Calculated properties

1. ordered Cd₀.₅Zn₁.₅SO [Amm2]: r2SCAN+D3(BJ) electron effective mass 0.19 mₑ
2. TlI, (110) film, about 15 Å thick, with Rb for the outermost Tl: HSE06@PBE theoretical minimum direct energy gap 2.780 eV
3. TiVW₂O₁₀ [Pmm2]: PBEsol (remark: doubtful) near-Fermi-level density of states (DOS, window half-width ≈ 0.4 eV) 0.225 states/eV per atom, DOS spin polarization near EF 48.46 %
4. CoAuIn₄(11-20) slab [R-3m], 4.5 Å thin film: r2SCAN electron work function 4.12 eV
5. C15 HfNi₂ [Fd-3m], substitutional Au on the Ni site, substitution level 1/16: PBE energy of substitution 0.52 eV
6. Ga3Al2As3Sb2 [R3m]: PET-OMat-S (machine-learned potential) Voigt–Reuss–Hill shear modulus 32.41 GPa, modulus of elasticity (Hill average) 81.04 GPa, C11 100.9 GPa, C12 31.98 GPa, C13 27.28 GPa, C33 111.8 GPa
7. fcc elemental lithium(001) slab, 19.4 Å thin film: SCAN surface formation energy 0.49 J m-2
8. InGaAlSb₂As [Pm], neutral Sb-on-Ga antisite (site 1 of 2), 24-atom supercell, referenced to the pure elements: PBEsol (remark: doubtful) ΔEf 1.50 eV
9. CaPd₂Ge₂ [I4/mmm]: LDA near-Fermi-level density of states (DOS, window half-width ≈ 0.4 eV) 0.509 states/eV per atom
10. SiC (carborundum) [P6₃/mmc], (10-10) facet, 5.0 Å thin film: PBEsol surface formation energy 2.93 J m-2 [experiment: SiC (hexagonal, P63mc): mean surface energy = 3 J/m²]
11. ordered WS₁.₇₅Te₀.₂₅ [Cm], two-dimensional structure, 1 ML: PBE+D3(BJ) (remark: doubtful) ionization energy 5.69 eV
12. Mo2S2SeTe [P3m1], neutral Se vacancy, 24-atom cell: HSE06 theoretical energy gap between occupied and unoccupied states 0.000 eV
13. Hf₅CN₄ [R-3m], neutral interstitial O, 30-atom host supercell: r2SCAN max. displacement of host atoms 0.327 Å
14. PtSSe [P3m1]: rev-vdW-DF2 (remark: doubtful) length of lattice vector c 19.73 Å
15. ordered CdS₀.₅Se₀.₅ [R3m]: PBE0@PBE theoretical bandgap 2.30 eV
16. MnSiSb2 [P3m1], (11-20) surface, 4.0 Å film: vdW-DF2 near-Fermi-level density of states (DOS, window half-width ≈ 0.2 eV) 0.623 states/eV per atom, DOS spin polarization near EF 35.23 %, largest on-site spin moment 3.601 Bohr magnetons